Computed values

According to r²SCAN+rVV10, a film of tetragonal TiAl$_3$ (001) on orthorhombic La$_3$TaO$_7$ (001), coincidence cell 2 has a closest atomic contact across the interface of 1.89 Å.
At the r²SCAN+rVV10 level, a film of cubic Au (111) on orthorhombic Li$_2$PdO$_2$ (011) shows a closest atomic contact across the interface of 2.61 Å and an interface dipole barrier of 1.92 eV.
According to r²SCAN+rVV10, I4/mcm Mo5Si3(110) on P21/c NdCuS2(001) has a closest atomic contact across the interface of 2.42 Å and an interface dipole barrier of 0.239 eV.
At the r²SCAN+rVV10 level, a film of SiC (110) [F$\bar{4}$3m] on cubic CoSb$_3$ (110) shows a closest atomic contact across the interface of 1.98 Å.
At the r²SCAN+rVV10 level, a film of cubic ThN (100) on cubic CaO (100) shows a closest atomic contact across the interface of 2.52 Å and an interface dipole barrier of 1.60 eV.
According to r²SCAN+rVV10, a film of hexagonal Tc (10$\bar{1}$0) on rhombohedral KDyS$_2$ (10$\bar{1}$4) has a closest atomic contact across the interface of 2.37 Å and an interface dipole barrier of 1.61 eV.
At the r²SCAN+rVV10 level, I4/m Ti4O5(100) on P-3m1 BaMg2P2(10-11) shows a closest atomic contact across the interface of 2.01 Å and an interface dipole barrier of 0.577 eV.
According to r²SCAN+rVV10, Fm-3m Pt(100) on I-42m Cu2ZnGeSe4(001) has a closest atomic contact across the interface of 2.47 Å and an interface dipole barrier of 1.36 eV.
According to r²SCAN+rVV10, a film of cubic YPt$_3$ (110) on cubic ZnSe (110) has a closest atomic contact across the interface of 2.41 Å and an interface dipole barrier of 0.149 eV.
At the r²SCAN+rVV10 level, a film of cubic PrHg (100) on monoclinic Cu$_2$SiS$_3$ (010) shows a closest atomic contact across the interface of 2.78 Å and an interface dipole barrier of -1.15 eV.
At the r²SCAN+rVV10 level, a film of monoclinic MoO$_2$ (10$\bar{1}$) on cubic InAs (110) shows a closest atomic contact across the interface of 1.85 Å and an interface dipole barrier of 0.315 eV.
According to r²SCAN+rVV10, a film of cubic ZrB$_{12}$ (100) on hexagonal AuSn (0001) has a closest atomic contact across the interface of 2.19 Å.
According to r²SCAN+rVV10, Pnma Co2Si(100) on Pnma PbCl2(001) has a closest atomic contact across the interface of 2.21 Å and an interface dipole barrier of -0.342 eV.
At the r²SCAN+rVV10 level, a film of tetragonal WSi$_2$ (001) on SiO$_2$ (100) [P4$_1$2$_1$2], coincidence cell 4 shows a closest atomic contact across the interface of 1.65 Å.
According to r²SCAN+rVV10, a film of hexagonal PtSn (10$\bar{1}$0) on trigonal La$_2$O$_2$Se (01$\bar{1}$1) has a closest atomic contact across the interface of 2.10 Å and an interface dipole barrier of 1.07 eV.
According to r²SCAN+rVV10, a film of tetragonal Gd$_2$BiO$_2$ (001) on cubic Li$_2$AgSb (110) has a closest atomic contact across the interface of 3.06 Å and an interface dipole barrier of -0.176 eV.
At the r²SCAN+rVV10 level, a film of cubic Ag (111) on cubic K$_2$Te (111) shows a closest atomic contact across the interface of 3.10 Å and an interface dipole barrier of 2.54 eV.
At the r²SCAN+rVV10 level, a film of cubic Nb$_3$Te (100) on orthorhombic Sb$_2$S$_3$ (100) shows a closest atomic contact across the interface of 2.40 Å and an interface dipole barrier of -0.876 eV.
According to r²SCAN+rVV10, a film of orthorhombic PtGe$_2$ (101) on hexagonal BN (0001) has a closest atomic contact across the interface of 3.34 Å and an interface dipole barrier of 0.504 eV.
At the r²SCAN+rVV10 level, P4/mmm TiAlN2(001) [rock salt (100)] on I-42d MgGeP2(001) shows a closest atomic contact across the interface of 2.47 Å.
According to r²SCAN+rVV10, a film of rhombohedral Sr$_3$P$_2$O$_8$ (01$\bar{1}$2) on trigonal SiO$_2$ (10$\bar{1}$0), coincidence cell 2 has a closest atomic contact across the interface of 1.66 Å.
At the r²SCAN+rVV10 level, a film of cubic TiW (110) [bcc (110)] on cubic BN (110) shows a closest atomic contact across the interface of 1.97 Å and an interface dipole barrier of -0.639 eV.
At the r²SCAN+rVV10 level, a film of cubic Co (111) on hexagonal Cr$_2$AlC (0001) shows a closest atomic contact across the interface of 2.36 Å and a junction contact potential of 0.539 eV.
According to r²SCAN+rVV10, Im-3m Mo(110) on P-3m1 PtS2(0001) has a closest atomic contact across the interface of 2.35 Å and an interface dipole barrier of -0.720 eV.